r²SCAN on HSE06 geometries run on wurtzite aluminum nitride, cobalt replacing aluminum (CoAl), charge -2, spin 1, about C1 symmetry, nucleus: Al with 4 N at 1.81 to 1.92 Å, 3.15 Å from the atom with the most spin (remark: the isotropic part lacks core polarization) finished: isotropic hyperfine parameter a for ²⁷Al = 3.83 MHz, ²⁷Al anisotropic hyperfine constant b (A∥ = a + 2b) = 0.64 MHz
PBEsol on HSE06 geometries run on alpha-alumina in R-3c, germanium–hafnium defect pair (GeAl–HfAl), charge +1, spin 1/2, about C3 symmetry, nucleus: Al with 6 O at 1.83 to 1.98 Å, 3.4 Å from the atom with the most spin, mean of 3 alike (remark: this charge is never the stable one; the isotropic part lacks core polarization) finished: isotropic hyperfine parameter a for ²⁷Al = 6.50 MHz, ²⁷Al anisotropic hyperfine constant b (A∥ = a + 2b) = 0.72 MHz